Computed values

| Compound | Symmetry | Case | Functional | Photoluminescence linewidth at 300 K for recombination of a valence-band hole with the defect in charge state +2 [eV] |
|---|---|---|---|---|
| monoclinic LaVO<sub>4</sub> | P2<sub>1</sub>/c | native vanadium interstitial | r²SCAN with HSE06 band edges | 0.61 |